MoReS4, sheet, -0.8% biaxial strain in its plane / PBEsol / N(E) within ~0.2 eV of EF 0.522 states/eV per atom / ΔE vs. the undeformed cell 1.278 meV/atom / average in-plane stress (tensile positive) -1.038 N/m
GeHf5N8 [I-4], +1% biaxial strain in the (001) plane / PBEsol / calculated lowest direct bandgap 1.783 eV
Al2Ni [P-3m1] / revPBE / lowest ω_opt(Γ) (< 0 if imaginary) 166.4 cm^-1
sodium lanthanum titanate (NaLaTi₂O₆) [I4̄2m], under an applied pressure of 4 GPa / PBEsol / volume change -2.085 %
CaZn₄Cu [Cmmm] / PBEsol / N(E) within ~0.2 eV of EF 0.421 states/eV per atom
V2WC3 [P-62c] / PET-OMAD-S (machine-learned potential) (remark: without LO-TO splitting) / top zone-centre optical mode 772 cm^-1
TiSn₃S₈ [R3̄m] / LDA / volume 21.4 Å³ per atom
caesium aluminate (CsAlO₂) [Fd3̄m] / HSE06@PBE / calculated lowest direct bandgap 5.969 eV